DFT results

NiRu2PtAl4 in R-3m, 99Ru Mössbauer spectrum by r²SCAN => Ru isomer shift relative to Ru metal -0.45 mm/s, Ru quadrupole interaction eQV_zz 0.01 mm/s, principal component of the electric field gradient at the ruthenium site 0.099 ×10²¹ V/m², electric field gradient asymmetry η at the ruthenium nucleus 0.00
Y3Ru2Si3 in Cmcm, 99Ru Mössbauer spectrum by r²SCAN => Ru isomer shift relative to Ru metal -0.26 mm/s, Ru quadrupole interaction eQV_zz -0.40 mm/s, principal component of the electric field gradient at the ruthenium site -5.18 ×10²¹ V/m², electric field gradient asymmetry η at the ruthenium nucleus 0.36
ScHfRuZn in No. 99, Mössbauer signal from 99Ru nuclei by r²SCAN => Ru isomer shift relative to Ru metal -0.01 mm/s, Ru quadrupole interaction eQV_zz 0.15 mm/s, principal component of the electric field gradient at the ruthenium site 1.98 ×10²¹ V/m², electric field gradient asymmetry η at the ruthenium nucleus 0.00
CrFe2Ru in No. 123, Mössbauer signal from 99Ru nuclei by r²SCAN => Ru isomer shift relative to Ru metal -0.01 mm/s, Ru quadrupole interaction eQV_zz -0.24 mm/s, principal component of the electric field gradient at the ruthenium site -3.13 ×10²¹ V/m², electric field gradient asymmetry η at the ruthenium nucleus 0.00
TlNiRu2O8 in C2/m, 99Ru Mössbauer spectrum by r²SCAN => Ru isomer shift relative to Ru metal 0.53 mm/s, Ru quadrupole interaction eQV_zz -0.26 mm/s, principal component of the electric field gradient at the ruthenium site -3.37 ×10²¹ V/m², electric field gradient asymmetry η at the ruthenium nucleus 0.48
TiTaMoRu in No. 216, Mössbauer signal from 99Ru nuclei by r²SCAN => Ru isomer shift relative to Ru metal 0.07 mm/s, Ru quadrupole interaction eQV_zz 0.00 mm/s
Ba3GdRu2O9 in P63/mmc, 99Ru Mössbauer spectrum by r²SCAN => Ru isomer shift relative to Ru metal -0.07 mm/s, Ru quadrupole interaction eQV_zz -0.75 mm/s, principal component of the electric field gradient at the ruthenium site -9.73 ×10²¹ V/m², electric field gradient asymmetry η at the ruthenium nucleus 0.06
CaRu4B4 in No. 137, Mössbauer signal from 99Ru nuclei by r²SCAN => Ru isomer shift relative to Ru metal -0.20 mm/s, Ru quadrupole interaction eQV_zz -0.76 mm/s, principal component of the electric field gradient at the ruthenium site -9.75 ×10²¹ V/m², electric field gradient asymmetry η at the ruthenium nucleus 0.01
Sc4NiRu2 in No. 166, Mössbauer signal from 99Ru nuclei by r²SCAN => Ru isomer shift relative to Ru metal 0.28 mm/s, Ru quadrupole interaction eQV_zz -0.05 mm/s, principal component of the electric field gradient at the ruthenium site -0.66 ×10²¹ V/m², electric field gradient asymmetry η at the ruthenium nucleus 0.00
MgRuPtSn in Pmmm, 99Ru Mössbauer spectrum by r²SCAN => Ru isomer shift relative to Ru metal -0.76 mm/s, Ru quadrupole interaction eQV_zz 0.36 mm/s, principal component of the electric field gradient at the ruthenium site 4.69 ×10²¹ V/m², electric field gradient asymmetry η at the ruthenium nucleus 0.74
BaSrRu2O8 in No. 148, Mössbauer signal from 99Ru nuclei by r²SCAN => Ru isomer shift relative to Ru metal 0.46 mm/s, Ru quadrupole interaction eQV_zz 0.12 mm/s, principal component of the electric field gradient at the ruthenium site 1.55 ×10²¹ V/m², electric field gradient asymmetry η at the ruthenium nucleus 0.00
Cr3RuRh6 in No. 11, Mössbauer signal from 99Ru nuclei by r²SCAN => Ru isomer shift relative to Ru metal 0.00 mm/s, Ru quadrupole interaction eQV_zz 0.08 mm/s, principal component of the electric field gradient at the ruthenium site 0.98 ×10²¹ V/m², electric field gradient asymmetry η at the ruthenium nucleus 0.73